{"compound": "Co2MnPt", "space_group": "Pmmm, orthorhombic", "method": "SOGGA", "remark": "not the ground state", "energy of formation [eV per atom]": 0.02}
{"compound": "SnSi7C2", "space_group": "Imm2", "method": "PET-OMat-S (machine-learned potential)", "energy of formation [eV per atom]": 0.26}
{"compound": "Ag3In2", "space_group": "P-3m1", "method": "HSE06 hybrid DFT", "remark": "doubtful: it includes the strain energy of another functional's geometry", "energy of formation [eV per atom]": -0.03}
{"compound": "AgAl4CuPt2", "space_group": "Pmmm, orthorhombic", "method": "r2SCAN meta-GGA", "energy of formation [eV per atom]": -0.56}
{"compound": "NbSn2Te8W", "space_group": "Pmm2, orthorhombic", "method": "OFR2", "remark": "doubtful: it includes the strain energy of another functional's geometry", "energy of formation [eV per atom]": -0.08}
{"compound": "InLaPd", "space_group": "P-6m2, hexagonal", "method": "SCAN+rVV10", "energy of formation [eV per atom]": -0.83}
{"compound": "ScCoTiSi2", "space_group": "C2/m", "method": "SCAN+rVV10", "remark": "doubtful: it includes the strain energy of another functional's geometry", "energy of formation [eV per atom]": -0.79}
{"compound": "MgMn2Rh3", "space_group": "P4/mmm, tetragonal", "method": "PET-OMat-S (machine-learned potential)", "energy of formation [eV per atom]": -0.30}
{"compound": "Cd2Cu2Mg3P4", "space_group": "P-3m1, trigonal", "method": "HSE06 hybrid DFT", "remark": "doubtful: it includes the strain energy of another functional's geometry", "energy of formation [eV per atom]": -0.35}
{"compound": "Ga3PdSr2", "space_group": "Fmmm, orthorhombic", "method": "rMS-RPBEl", "remark": "doubtful: it includes the strain energy of another functional's geometry", "energy of formation [eV per atom]": -0.53}
{"compound": "Cl2Ge3H10N2O4", "space_group": "P-1, triclinic", "method": "DFT-LDA", "remark": "doubtful: it includes the strain energy of another functional's geometry", "energy of formation [eV per atom]": -0.28}
{"compound": "AuIn4Ni7", "space_group": "P-6m2, hexagonal", "method": "r2SCAN meta-GGA", "energy of formation [eV per atom]": 0.02}
{"compound": "Bi2FNaS3", "space_group": "P2_1/m, monoclinic", "method": "PET-MAD-S 1.6 (machine-learned potential)", "energy of formation [eV per atom]": -1.09}
{"compound": "orthorhombic LaO4Ta", "method": "r2SCAN meta-GGA", "energy of formation [eV per atom]": -3.56}
{"compound": "Fe2P2U", "space_group": "P4/nmm, tetragonal", "method": "MACE-MPA-0 (machine-learned potential)", "energy of formation [eV per atom]": -0.81}
{"compound": "C4TiZr4", "space_group": "I4/m, tetragonal", "method": "PET-OMat-S (machine-learned potential)", "energy of formation [eV per atom]": -0.83}